r²SCAN predicts that Ag1 Mg1 Sr2 in P4/mmm has an elastic constant (C11) of 41.0 GPa, an elastic constant (C12) of 15.4 GPa, an elastic constant (C13) of 20.3 GPa, an elastic constant (C33) of 31.0 GPa, an elastic constant (C44) of 13.5 GPa and an elastic constant (C66) of 16.6 GPa.
r2SCAN+U predicts that F8 Pu2 U1 in C2/m has a formation energy of -3.91 eV/atom.
HSE06 gives Fe3 O10 Sr4 in P-1 a calculated band gap of 0.86 eV.
r²SCAN predicts that La3Mn2Si2N3 in I4/mmm has an electrons per atom (filled shells, La 5d) of 1.6, a band centre from the Fermi level (filled shells, La 5d) of -2.70 eV, an electrons per atom (filled shells, La 4f) of 0.2, a band centre from the Fermi level (filled shells, La 4f) of -2.13 eV, an electrons per atom (filled shells, Mn 3d) of 5.8 and a band centre from the Fermi level (filled shells, Mn 3d) of -2.30 eV.